Simulation summary

With detailed balance with unit sticking on optB88-vdW//rev-vdW-DF2, we obtain for O3 adsorbed on Ir(111) (remark: the same calculation in rev-vdW-DF2 missed its lab check on binding energies; some starts fell apart, so it may be short-lived) a log10 k_des (s⁻¹) at 200 °C of -12.0, a log10 k_des (s⁻¹) at 300 °C of -7.1 and a log10 k_des (s⁻¹) at 400 °C of -3.6.
With DFT-r2SCAN, we obtain for one added water molecule (whole or as two hydroxyls) in amorphous In-Zn oxide (In:Zn = 1:1) (at a site beside a void where it rests at charge 0 as two hydroxyls, with O bonded to Zn at 1.91 Å, Zn at 2.03 Å, In at 2.34 Å, and O bonded to Zn at 1.97 Å, In at 2.23 Å, Zn at 2.29 Å, Fermi level at the conduction band minimum, against water vapour) (remark: a learned potential made the glass; not checked against measurements, and a related check on crystals missed; without dispersion; one site in one model) an E_f (q = 0) of -1.19 eV.
With LAK on r2SCAN geometries, we obtain for an O atom (bonded to 1 In, 1 Ga and 2 Zn at 1.83 to 2.27 Å) in non-crystalline In–Ga–Zn oxide with [In]:[Ga]:[Zn] = 3:1:2 (undefected host, quenched structure no. 7) (remark: such values missed their lab check; a learned potential made the glass) a ¹⁷O quadrupolar coupling constant C_Q of -2.61 MHz.
With r2SCAN+rVV10, we obtain for Mo(CO)6 adsorbed on a full inhibitor layer of HCOOH (bound by HCOOH + OH* → CHO2* + H2O; 4.5 per nm²), less one molecule per cell, on amorphous Al2O3 surface with an OH density of 7.2 nm⁻² (A = 1.11 nm² per cell) (remark: one patch of a glass that a learned potential made; the slab has a lower form) a closest approach of the molecule's O to any surface Al atom of 2.70 Å, a z(Mo, precursor) − z(top heavy atom, undisturbed layer) of 1.0 Å and a total Bader charge of the adsorbed molecule of -0.02 e.
With PBE0-D3(BJ) on r2SCAN+rVV10 geometries, we obtain for the reaction Si-H + H2 → Si-H + H2 of one molecule with one Si-H bond in hydrogenated amorphous silicon carbonitride (SiCN:H) with 39% H (modelled as Si36N22C28H54) (at one 1.49 Å bond picked for a low transition state, with the attacked Si bonded to 1 H, 2 N and 1 C, and the leaving H to 1 Si) (remark: barely checked against measurements; the glass is a bond-switching model; other bonds change too; probably about 0.2 eV too low, to judge by coupled cluster on molecules) a transition-state energy relative to the gas-phase molecule and pristine glass of 2.37 eV and an E_a (from the molecule's lowest state next to the bond) of 2.51 eV.
With RPBE//rev-vdW-DF2, we obtain for the dissociation of adsorbed OH into adsorbed H and O on Si-terminated TaSi2(10-12) (remark: not checked against measurements; the surface itself rearranges) an energy change of the surface reaction, each species adsorbed on its own of -0.55 eV.
Calculations on Ga-As bond breaking by H3PO4(aq) in GaAs modeled as a Ga(OH)2(H2O)-AsH2 cluster (1 further explicit water, etchant at 1 mol/L, a path on which the metal first binds the new group) with r2SCAN-D4/SMD//B3LYP-D4 (remark: this method missed its lab check; the metal has fewer neighbors than in many solids, so may react far more easily than its film; the metal may hold too few waters; ωB97M-V's barriers on metals are below measured ones) yield an overall free-energy barrier ΔG‡ (25 °C, largest climb from the reactants or any earlier minimum) of 52.8 kJ mol⁻¹ and a log10 of the pseudo-first-order Eyring rate constant per bond in s⁻¹ at 25 °C and 1 mol/L etchant of 3.5.
Calculations on a free-standing (100) slab, 0.76 nm thick, of Rh (space group Fm-3m) (4 monolayers) with PBEsol on rescaled r2SCAN geometries (remark: this method missed its lab check on elements' work functions) yield a WF of 5.26 eV.
With transition-state theory on HSE06-D3(BJ)//r2SCAN+rVV10 with a ωB97M-V cluster correction, we obtain for the etch step (*Si)GeH3 + H2O(g) → *SiH + GeH3(OH)(g) (H2O breaking the last Ge-Si back bond) on Si(111) surface with each topmost Si atom bonded to one H atom (simulation cell of 1.15 nm²) (remark: r2SCAN+rVV10 missed its lab check on barriers) a log10(r/s⁻¹) for barrier crossing per vacant site from the gas at 1 Torr and 25 °C of -28.9, a log10(r/s⁻¹) for barrier crossing per vacant site from the gas at 1 Torr and 250 °C of -15.6, a log10(r/s⁻¹) for barrier crossing per vacant site from the gas at 1 Torr and 600 °C of -8.4 and a common logarithm of the rate coefficient in s⁻¹ for crossing the barrier from the adsorbed state at 25 °C of -22.7.
With DFT-r2SCAN, we obtain for a free-standing (112) slab, 1.14 nm thick, of TiAl3 (space group I4/mmm) (D022 structure, 5 atomic layers) (remark: not checked against measurements; magnetic here, unlike the bulk, perhaps spuriously) an energy per atom relative to the bulk crystal at 0 K of 0.278 eV per atom and an energy relative to bulk, normalised to the nominal surface area (T = 0 K) of 1.63 J/m².
Calculations on the gas-phase dissociative ionization e⁻ + CuCl(C2H4) → Cu(C2H4)⁺ + Cl + 2 e⁻ with r2SCAN-D4//ωB97X-D3(BJ) (remark: not checked against measurements) yield a thermodynamic threshold energy at 0 K of 11.43 eV.
Calculations on α-AlTi3C2 with DFT-PBEsol (remark: not checked against measurements) yield a G/A (ballistic) across (0001) of 0.176 ×10¹⁵ S/m², a G/A (ballistic) across (10-10) of 0.470 ×10¹⁵ S/m², a G/A (ballistic) across (11-20) of 0.456 ×10¹⁵ S/m², a G/A (ballistic) across (10-11) of 0.466 ×10¹⁵ S/m² and a ballistic conductance per area, mean over all planes of 0.389 ×10¹⁵ S/m².